First-principles data

monoclinic zirconium(IV) oxide (P2₁/c, monoclinic), Sr–Ta complex (Sr_Zr–Ta_Zr), charge 0, spin 1/2, about C1 symmetry, nucleus: Zr with 7 O at 2.03 to 2.47 Å, 2.04 Å from the atom with the most spin by DD-PBE0 on HSE06 geometries (remark: this charge is never the stable one; the isotropic part lacks core polarization) -> ⁹¹Zr dipolar hyperfine term T (A∥ = a_iso + 2T) 0.75 MHz